DFT results

Q: What does r2SCAN+rVV10 give for a loss peak (mostly the O-H stretch of weakly hydrogen-bonded OH bonded to Si) in the infrared difference spectrum (after less before, reacting groups only, field normal to the surface, 20 cm-1 line width) of the step O-Ru(C5H5)(CO)2* + H2O → O-Ru(OH)(CO)2* + CpH (earlier: RuCpEt(CO)2 binds at O-H and loses Et as C2H6) on (101)-oriented alpha-cristobalite SiO2 with 4.9 Q3 Si-OH surface sites per nm² (computational cell 1.6 nm² in area) (remark: such values missed their lab check in r2SCAN+rVV10; the product may have lower forms)?
A: The ω_harm is 3826 cm-1.